Calculated properties

r²SCAN gives F diffusion along the Σ9 (114)[1-10] symmetric tilt grain boundary in bcc W (remark: this method missed its lab check) a segregation energy referenced to the solute's lowest-energy site in bulk W (negative values favor segregation) of -3.48 eV.